Formula; Symmetry; System; Theory; Remark; Substitution energy [eV]
Y2Co4GaGe3; P-4m2; Si substituting for Ga, 1 in 4; DFT-HSE06; -; -0.8
Al2MnWO8; Cmmm; Ga substituting for Al, 1 in 4; DFT-PBEsol; -; 3.0
4Hb-tantalum disulphide; -; Ca incorporated on the Ta sublattice (Ca_{Ta}) (site 1 of 2), 1 out of 12; r²SCAN+rVV10+SOC; doubtful: it includes the strain energy of another functional's geometry; 0.1
In3Al2As2Sb3; Cm; Cd substituting for Al (site 2 of 2), 1 in 6; DFT-r2SCAN; -; 0.2